formula	system	theory	remark	length of the C–H bond [Å]	bond distance R(C–C) [Å]	length of the C–In bond [Å]	height along the surface normal, measured from the adsorbate-free slab's topmost heavy atom [Å]
pristine copper (111) substrate	C atom (bonded to 2 H, C and In) of intact adsorbed (3-dimethylaminopropyl)dimethylindium, adsorbed at an areal density of 1.14/nm²	r2SCAN+rVV10	partly dissociated, with a bond stretched by over 18%; at best metastable, as a reacted form is lower	1.10	1.51	2.24	3.1